| Compound | Symmetry | Functional | Result |
|---|---|---|---|
| SiGe5C6 | P31m, no. 157 | PET-OMat-S (machine-learned potential) | average volume per atom 12.3 Å^3/atom |
| ScGe2SbTe5 | P3m1 | PBE0 | theoretical largest E_g near the Fermi energy 1.293 eV; theoretical gap between the highest occupied and lowest unoccupied levels 1.293 eV |